Simulation summary

MACE-MPA-0 (machine-learned potential) run on AgPd2V (110) surface in #123, 9.8 Å thick finished: surface energy γ = 1.43 J m-2
r2SCAN+D3(BJ)-ATM run on Cu2NbZr3 (110) surface in #123, 9.3 Å thick finished: surface energy γ = 1.91 J m-2